First-principles data

TlBa2CuO5 (P4/mmm)
functional: r²SCAN
density of states at the Fermi level: 0.38 per eV per atom